r2SCAN ΔSCF predicts that an O atom (bonded to 2 Al at 1.70 to 1.72 Å with an angle of 142°; 3.1 Å from the defect's centre; 2.7 Å into the amorphous Al2O3 from the electrode's outer plane) at Si on Mo's site (0.3 Å into the electrode from the electrode's outer plane) in a stack of Mo(110)/a-Al2O3/Mo(110) stack with 6.2 extra O atoms per nm² (remark: atoms' shifts narrowly missed their lab check; one small model of the interface; the stack has a lower, rebuilt form) has an O 1s core-level shift relative to the same atom in the defect-free structure of -0.69 eV. HSE06 ΔSCF predicts that an O atom (bonded to 2 Si at 1.62 to 1.63 Å with an angle of 146°; 4.3 Å from the defect's centre; 3.6 Å into the amorphous SiO2 from the interface) at an O vacancy (charge +2; 6.2 Å into the amorphous SiO2 from the interface) in a stack of monoclinic-phase (001) HfO2 on top of a-SiO2 (remark: atoms' shifts narrowly missed their lab check; one small model of the interface; includes a wider rearrangement of the stack; atoms move off their sites; includes this model's interface dipole; not converged with the cell's size) has an O 1s CLS vs. the average BE in the defect-free m-HfO2 interior of 2.28 eV. PBEsol ΔSCF on r2SCAN+rVV10 geometries predicts that an O atom (bonded to O, and to Si of the surface; one of 2 alike) of intact adsorbed O3 on beta-Si3N4 (10-10) (clean surface) (coverage 0.76 per nm²) (remark: not checked against measurements; a bond of the surface opens; less sure, as electrons probably drifted into a level that the hole pulls down) has an O 1s binding energy shift relative to O bonded to O in gas-phase O3 of -3.41 eV. r2SCAN ΔSCF on r2SCAN+rVV10 geometries gives a surface O atom (bonded to 2 La, and to Al of the adsorbate; 0.1 Å below the adsorbate-free surface's top heavy atom; one of 2 alike) beside the adsorbed product of the step O-H* + O-AlMeCl* → (O)2AlCl* + CH4 (earlier: AlMe2Cl monomer binds at O-H and loses Me as CH4) on hydroxylated hexagonal La2O3(0001) (10.0 OH/nm²) (coverage 0.83 per nm²) (remark: its lab check passed, but had no case like this; one of several forms of this termination; the surface is metastable, as it has a lower form; the substrate's O line converged slowly; the product may have lower forms; a little less sure, as it converged slowly) an O 1s relative binding energy (substrate line set to zero) of 0.42 eV and a ΔBE_final(O 1s) vs. substrate peak of 0.65 eV. PBEsol ΔSCF on HSE06+D3(BJ) geometries gives an O atom (bonded to 1 H at 0.97 Å and 2 Hf at 2.10 to 2.17 Å; bonded to the added H; 1.1 Å into the amorphous HfO2 from the interface) at Cl on S's site with added H (charge +1; spin moment 1 μB; 0.6 Å into the monolayer MoS2 from the interface) in a stack of amorphous HfO2 on monolayer MoS2 (remark: atoms' shifts narrowly missed their lab check; one small model of the interface; the mean of any spin-split line) an O 1s core-level shift relative to the same atom in the defect-free structure of 2.41 eV. LAK ΔSCF on r2SCAN geometries predicts that an O atom (neighbours Zn at 1.87 Å (which has 4 O), Zn at 1.93 Å (4 O), Zn at 1.93 Å (4 O), In at 2.29 Å (4 O); 2.53 Å from the defect) at an O vacancy with one H 2.8 Å away (charge -1; as H on metal; the missing O was bonded to 1 In, 1 Ga and 2 Zn; the metals nearest to the vacant site are Ga at 1.5 Å, In at 1.8 Å, Zn at 2.7 Å, Zn at 2.9 Å and Zn at 3.0 Å) in amorphous In-Ga-Zn oxide (In:Ga:Zn = 3:1:2) (remark: not checked against measurements; a learned potential made the glass; it may ionize in a larger cell; metals trap two of the electrons, and in HSE06 such forms are almost never as stable as charge +1; without the cell's charged background, about 0.2 eV higher per unit of positive charge) has an O 1s chemical shift in binding energy, referenced to the average of all O sites in the defect-free film of -0.47 eV. r2SCAN ΔSCF predicts that an O atom (bonded to 3 Hf at 2.03 to 2.16 Å; 0.5 Å from the defect's centre; 3.7 Å into the monoclinic HfO2(010) from the electrode's outer plane) at an O vacancy (4.1 Å into the monoclinic HfO2(010) from the electrode's outer plane) in a stack of monoclinic-phase HfO2(010) between two Pt(111) electrodes (remark: atoms' shifts narrowly missed their lab check; one small model of the interface; atoms move off their sites; the defect has rebonded away from its first site) has an O 1s core-level shift relative to the same atom in the defect-free structure of 0.81 eV. HSE06 ΔSCF predicts that an O atom (bonded to 2 Al at 1.79 to 1.83 Å and 1 Zn at 2.11 Å; 4.1 Å from the defect's centre; 0.6 Å into the amorphous Al2O3 from the interface) at an O vacancy with 2 N in place of 2 O beside it (charge +2; 1.2 Å into the amorphous Al2O3 from the interface) in a stack of all-amorphous Al2O3-on-InGaZn4O7 stack (remark: atoms' shifts narrowly missed their lab check; one small model of the interface; includes a wider rearrangement of the stack) has an E_B − ⟨E_B⟩ for O 1s (average taken inside the amorphous Al2O3 without the defect) of 0.59 eV. r2SCAN ΔSCF predicts that an O atom (neighbours Ga at 1.85 Å (which has 4 O), Ga at 1.95 Å (4 O), Ga at 1.97 Å (4 O); 2.09 Å from the defect) at an O vacancy (charge +2; the missing O was bonded to 2 Ga and 1 Zn; nearest metals Ga at 1.9 Å, Zn at 2.3 Å, Ga at 2.6 Å, Zn at 3.2 Å and Zn at 3.2 Å) in a-InGaZnO (In:Ga:Zn = 1:2:1) (remark: not checked against measurements; a learned potential made the glass; without the cell's charged background, about 0.2 eV higher per unit of positive charge) has an O 1s chemical shift in binding energy, referenced to the average of all O sites in the defect-free film of 1.01 eV. HSE06 ΔSCF gives an O atom (bonded to 4 Hf at 2.06 to 2.51 Å; 2.6 Å from the defect's centre; 4.3 Å into the amorphous HfO2 from the interface) at an O vacancy (charge -2; spin moment 2 μB; 5.1 Å into the amorphous HfO2 from the interface) in a stack of all-amorphous HfO2-on-Al2O3 stack (remark: atoms' shifts narrowly missed their lab check; one small model of the interface; the mean of any spin-split line; includes a wider rearrangement of the stack) an O 1s core-level shift relative to the same atom in the defect-free structure of -0.37 eV. HSE06 ΔSCF on r2SCAN+rVV10 geometries gives an O atom (in HO2; bonded to O, and to Zn of the surface; accepting an H bond from O) of reacted H2O2 (split into HO2 (on Zn) and H (on O)) on hydroxylated wurtzite ZnO(0001) (5.6 bridging OH/nm²) (coverage 0.92 per nm²) (remark: not checked against measurements; the slab has an unscreened polarization field; other products may be lower; less sure, as electrons probably drifted into a level that the hole pulls down) an O 1s CLS vs. gaseous H2O2 (O site bonded to H and O) of -6.18 eV. HSE06 ΔSCF on r2SCAN geometries gives an O atom (neighbours Zn at 2.01 Å (which has 4 O), In at 2.09 Å (5 O), In at 2.14 Å (6 O), Zn at 2.16 Å (3 O); 2.92 Å from the defect) at an O vacancy with one H 2.8 Å away (charge -1; as H on metal; the missing O was bonded to 2 Ga and 2 Zn; the metals nearest to the vacant site are Ga at 1.5 Å, Ga at 1.6 Å, Zn at 2.5 Å, Zn at 2.8 Å and Ga at 3.6 Å) in InGaZnO4 in a low-density amorphous state at 5.24 g/cm³ (remark: not checked against measurements; a learned potential made the glass; metals trap two of the electrons, and in HSE06 such forms are almost never as stable as charge +1; without the cell's charged background, about 0.2 eV higher per unit of positive charge) an O 1s chemical shift in binding energy, referenced to the average of all O sites in the defect-free film of -0.55 eV. r2SCAN ΔSCF predicts that an O atom (neighbours Ga at 1.94 Å (which has 4 O), In at 2.10 Å (5 O), In at 2.16 Å (6 O); 1.68 Å from the defect) at an O vacancy (charge +2; the missing O was bonded to 4 In; nearest metals In at 2.3 Å, In at 2.4 Å, In at 2.4 Å, Zn at 2.8 Å and In at 3.3 Å) in a-InGaZnO (In:Ga:Zn = 1:1:2) (remark: not checked against measurements; a learned potential made the glass; includes a lasting rearrangement of the glass; without the cell's charged background, about 0.2 eV higher per unit of positive charge) has an O 1s chemical shift in binding energy, referenced to the average of all O sites in the defect-free film of -0.04 eV. PBEsol ΔSCF on r2SCAN geometries gives an added O atom (bonded to 1 Al at 1.82 Å and 2 Hf at 2.00 to 2.13 Å; 1.8 Å into the amorphous HfO2 from the electrode's outer plane) at interstitial O (1.8 Å into the amorphous HfO2 from the electrode's outer plane) in a stack of amorphous HfO2 film with Ti3AlC(001) top and bottom electrodes (remark: atoms' shifts narrowly missed their lab check; one small model of the interface; the stack's own moments are left out; the shift's zero is unsure by a few tenths of an eV) an O 1s XPS chemical shift from the mean binding energy 3–5.5 Å from the metal electrode in defect-free amorphous HfO2 of -0.40 eV, an initial-state part of the O 1s XPS chemical shift, measured from the mean line position 3–5.5 Å away from the metal in amorphous HfO2 with the defect absent of -0.31 eV and a final-state binding-energy shift ΔE_final of O 1s w.r.t. the site average in pristine a-HfO2 at a distance of 3 to 5.5 Å from the metal of -0.09 eV. r2SCAN ΔSCF on HSE06 geometries predicts that an O atom (bonded to 2 Si at 1.59 to 1.64 Å with an angle of 168°; 2.8 Å from the defect's centre; 2.6 Å into the amorphous SiO2 from the interface at the Si face (0001) of 4H-SiC) at a Si dangling bond (backed by three C) with added SH (charge 0; 0.8 Å into the amorphous SiO2 from the interface at the Si face (0001) of 4H-SiC) in a stack of 4H-SiC slab with SiO2-covered polar surfaces (remark: atoms' shifts narrowly missed their lab check; one small model of the interface) has an O 1s core-level shift relative to the same atom in the defect-free structure of -0.78 eV. r2SCAN ΔSCF on HSE06 geometries predicts that an O atom (bonded to 3 Zr at 2.11 to 2.23 Å; 4.4 Å from the defect's centre; 3.6 Å into the amorphous ZrO2 from the other interface) at an O vacancy (charge 0; 4.1 Å into the amorphous ZrO2 from the interface) in a stack of all-amorphous ZrO2-on-Al2O3 stack (remark: atoms' shifts narrowly missed their lab check; one small model of the interface; includes a wider rearrangement of the stack) has an O 1s core-level shift relative to the same atom in the defect-free structure of 0.10 eV.